With r2SCAN+rVV10, we obtain for Nb4ScSe8 [P6_3/mmc] an energy of formation of -1.26 eV per atom.